Mo in Im-3m, ordered alloy with Y on 1 of 16 Mo sites, neutral Mo15Y cell of symmetry Pm-3m, in tension along [100], other stresses relaxed by RPBE => Cauchy stress at 1% tensile strain 3.14 GPa, Cauchy stress at 2.5% tensile strain 7.50 GPa, Cauchy stress at 5% tensile strain 13.7 GPa, Cauchy stress at 7.5% tensile strain 18.5 GPa, Cauchy stress at 10% tensile strain 21.5 GPa, Cauchy stress at 12.5% tensile strain 21.9 GPa
wolfram in Im-3m, ordered alloy with Sn substituting for 1 of 16 W atoms, neutral W15Sn cell of symmetry Pm-3m, in tension along [100], other stresses relaxed by PBEsol => Cauchy stress at 1% tensile strain 3.42 GPa, Cauchy stress at 2.5% tensile strain 8.14 GPa, Cauchy stress at 5% tensile strain 14.6 GPa, Cauchy stress at 7.5% tensile strain 19.3 GPa, Cauchy stress at 10% tensile strain 21.7 GPa, Cauchy stress at 12.5% tensile strain 22.6 GPa
titanium monoaluminide in P4/mmm, L10 structure, in uniaxial strain normal to (110), lateral lattice held by r²SCAN => Cauchy stress at 1.2% tensile strain 2.45 GPa, Cauchy stress at 3% tensile strain 5.75 GPa, Cauchy stress at 6% tensile strain 10.2 GPa, Cauchy stress at 9% tensile strain 13.6 GPa
copper in Fm-3m, ordered alloy with Zn substituting for 1 of 16 Cu atoms, neutral Cu15Zn cell of symmetry Im-3m, in tension along [110], other stresses relaxed by PBEsol => Cauchy stress at 1% tensile strain 1.45 GPa, Cauchy stress at 2.5% tensile strain 3.20 GPa, Cauchy stress at 5% tensile strain 4.91 GPa, Cauchy stress at 6.2% tensile strain 5.29 GPa, Cauchy stress at 7.5% tensile strain 5.39 GPa, Cauchy stress at 8.8% tensile strain 5.25 GPa
aluminium nitride in P6_3mc, ordered alloy with Te substituting for 1 of 8 N atoms, wurtzite structure, neutral Al8N7Te cell of symmetry P3m1, in tension along [0001], other stresses relaxed by PBEsol (remark: the structure may change to another form before the highest stress) => Cauchy stress at 22.5% tensile strain 22.6 GPa